With r2SCAN molecular dynamics, we obtain for the Se primary knock-on atom (PKA) in tungsten diselenide (2H, atom with 3 W neighbours, 150-atom supercell, 0 K, lattice constants from r2SCAN+rVV10, PKA direction ≈3° from [0001], 47° from the direction to a bonded neighbour, path passing 0.2 Å from the Se atom 3.3 Å along it) (remark: not checked against measurements) an E$_d$ (any lasting lattice damage) of 41.0 eV and a threshold displacement energy for Frenkel pair formation (not necessarily involving the struck atom) of 41.0 eV.